A Ga atom (bonded to 4 O; 2.59 Å from the defect) at interstitial H (charge -1; as a hydroxyl; nearest metals Zn at 2.3 Å, Ga at 2.3 Å, Ga at 2.5 Å, Ga at 2.6 Å and Zn at 2.9 Å) in amorphous-phase InGaZnO4 was studied in r2SCAN (remark: such values missed their lab check; a learned potential made the glass; it may ionize in a larger cell; metals trap two of the electrons, and in HSE06 such forms are almost never as stable as charge +1), where its NQCC C_Q for Ga-71 equals 10.4 MHz and its electric field gradient asymmetry parameter equals 0.61.